{"formula": "monoclinic HfO2", "sg": "P21/c", "case": "C on O's site, on the O site with 4 Hf neighbours at a mean 2.20 Å, net spin 1 μB at charge +1 and 0 μB at charge 0, in a metastable form at charge +1", "xc": "DD-r2SCAN", "remark": "one charge is never the lowest (negative U); such values missed their lab check", "relaxation energy (charge +1, from the geometry of charge 0) [eV]": 1.25, "Huang Rhys factor (charge +1, from the geometry of charge 0)": 34, "effective phonon energy (charge +1, along the +1/0 configuration coordinate) [meV]": 31, "relaxation energy (charge 0, from the geometry of charge +1) [eV]": 1.23, "Huang Rhys factor (charge 0, from the geometry of charge +1)": 35, "effective phonon energy (charge 0, along the +1/0 configuration coordinate) [meV]": 30}